Calculated properties

Crystal; Space group; System; Functional; Remark; Result
Cr1 N4 Nb1 Ta2; R3m, no. 160; -; PBEsol; -; calculated band gap 0.00 eV
Ti2ZrMoSe8; C2/m; -; HSE06; doubtful: it includes the strain energy of another functional's geometry; formation energy -1.11 eV/atom
Mg3 Ti5; Cmmm, no. 65; -; HSE06; -; volume 18.4 Å³/atom
Mo2 Se8 V1 W1; Imm2, no. 44; -; PET-MAD-S 1.6 (machine-learned potential); doubtful: it includes the strain energy of another functional's geometry; formation energy -0.73 eV/atom
Ge1 Si1; P-6m2, no. 187; -; GLLB-SC; -; calculated smallest direct gap 1.093 eV
Au6In2Bi; C2/m; -; WC; doubtful: it relaxed to a cell whose proportions differ from the given one's by over 8%; density of states within about 0.2 eV of the Fermi level 0.361 states/eV per atom
Fe5 Pt2 Rh1; I4/mmm, no. 139; -; MACE-MPA-0 (machine-learned potential); -; lowest optical phonon at the zone centre (negative if imaginary) 57.96 cm⁻¹
I6 K2 Ru1; Fm-3m, no. 225; -; MACE-MPA-0 (machine-learned potential); -; bulk modulus 9 GPa
Cu1 Fe1 O3; R-3, no. 148; -; PET-OMat-S (machine-learned potential); -; "shear modulus (Hill average) 75.11 GPa; Young's modulus (Hill average) 197.1 GPa; elastic constant C11 283.7 GPa; elastic constant C12 139.9 GPa; elastic constant C13 120.5 GPa; elastic constant C33 250.2 GPa"
Co3 Mo1 W2; Pmm2, no. 25; under 6 GPa; HSE06; -; density of states within about 0.2 eV of the Fermi level 0.601 states/eV per atom
Cu2 Hg1 Se1 Si1 Te3; Cm, no. 8; +3% (100) biaxial strain; r²SCAN; doubtful: the gap is so narrow that the bands may be crossed or inverted; calculated band gap 0.11 eV
Si1 Ti2; Cmcm, no. 63; lattice fixed to that of Ti2Ga; r²SCAN; -; density of states within about 0.2 eV of the Fermi level 0.860 states/eV per atom